First-principles data

BiTiO3 in R-3c by SevenNet-l3i5 (machine-learned potential) → lowest zone-center optical phonon frequency (negative if imaginary) -103.2 cm⁻¹
In2GaPSb2 in I-4m2, +2% [001] uniaxial strain, lateral dimensions fixed by PET-OMAD-S (machine-learned potential) → lowest zone-center optical phonon frequency (negative if imaginary) 47.10 cm⁻¹
ZrSeS in P213 by DFT (PBEsol) → lowest zone-center optical phonon frequency (negative if imaginary) -257.6 cm⁻¹
Ga2AlNAs2 in I-4m2 by DFT (LDA) → lowest zone-center optical phonon frequency (negative if imaginary) 72.02 cm⁻¹
rutile titanium(IV) oxide in P42/mnm, (001) biaxial strain, ε = +1.5% by Buckingham (force field) → lowest zone-center optical phonon frequency (negative if imaginary) 165.9 cm⁻¹
Ca4PBiO in I4mm, (100) biaxial strain, ε = +1% by PET-MAD-S 1.6 (machine-learned potential) → lowest zone-center optical phonon frequency (negative if imaginary) 79.47 cm⁻¹
MoSeTe, freestanding sheet, +1.5% in-plane uniaxial strain perpendicular to the shortest lattice vector by PET-OMat-S (machine-learned potential) → lowest zone-center optical phonon frequency (negative if imaginary) 132.0 cm⁻¹
SnSe2, sheet by DFT (PBEsol) → lowest zone-center optical phonon frequency (negative if imaginary) 109.1 cm⁻¹
Cs3AuSe in P63/mmc by PET-OMAD-S (machine-learned potential) → lowest zone-center optical phonon frequency (negative if imaginary) -25.86 cm⁻¹
MgZn3O4 in I-42m, -3% biaxial strain in the (100) plane by PET-OMat-S+D3(BJ) (machine-learned potential) → lowest zone-center optical phonon frequency (negative if imaginary) 134.0 cm⁻¹
ordered Si0.5Ge0.5 in P63/mmc, +2.4% [11-20] uniaxial strain, lateral dimensions fixed by GFN1-xTB (tight binding) → lowest zone-center optical phonon frequency (negative if imaginary) 51.09 cm⁻¹
Cs2PbSnF6 in P4/mmm by SevenNet-0 (machine-learned potential) → lowest zone-center optical phonon frequency (negative if imaginary) -183.3 cm⁻¹
Sc2ZnSi in P4/mmm by DFT (PBEsol) → lowest zone-center optical phonon frequency (negative if imaginary) 140.6 cm⁻¹
Na3NbSe4 in I-43m by DFT (LDA) → lowest zone-center optical phonon frequency (negative if imaginary) 80.06 cm⁻¹
cubic SrHfO3 in Pm-3m by DFT (LDA) → lowest zone-center optical phonon frequency (negative if imaginary) -61.58 cm⁻¹, average electronic part of the relative permittivity 4.377, directionally averaged long-wavelength refractive index 2.092, optical anisotropy Δn (n_e − n_o) 0.000
Zr3Si3N8 in R3 by DFT (PBEsol) → lowest zone-center optical phonon frequency (negative if imaginary) 111.8 cm⁻¹, average electronic part of the relative permittivity 7.199, directionally averaged long-wavelength refractive index 2.683, optical anisotropy Δn (n_e − n_o) -0.055
ScCuS2 in P3m1, at 6 GPa by DFT (PBE) → lowest zone-center optical phonon frequency (negative if imaginary) 111.5 cm⁻¹, average electronic part of the relative permittivity 10.80, directionally averaged long-wavelength refractive index 3.286
Rb4HgP2 in R-3m by DFT (PBEsol) → lowest zone-center optical phonon frequency (negative if imaginary) 39.34 cm⁻¹
half-Heusler MgCuSb by PET-MAD-S 1.6 (machine-learned potential) → lowest zone-center optical phonon frequency (negative if imaginary) 165.1 cm⁻¹
Mg2SiO4 in P-3m1, +2% uniaxial strain along [0001], other dimensions held by MACE-MPA-0 (machine-learned potential) → lowest zone-center optical phonon frequency (negative if imaginary) 133.5 cm⁻¹
LaAl2Ge2 in P-3m1 by DFT (PBEsol) → lowest zone-center optical phonon frequency (negative if imaginary) 100.1 cm⁻¹
CaMgAsCl in Pmm2 by DFT (PBE) → lowest zone-center optical phonon frequency (negative if imaginary) 64.81 cm⁻¹
LiAgF2 in R-3m, -1% strain applied along the [1-100] axis by DFT (PBE) → lowest zone-center optical phonon frequency (negative if imaginary) 88.25 cm⁻¹, average electronic part of the relative permittivity 3.846, directionally averaged long-wavelength refractive index 1.961
SrPbGe2O6 in P4/mmm by SevenNet-0 (machine-learned potential) → lowest zone-center optical phonon frequency (negative if imaginary) -54.46 cm⁻¹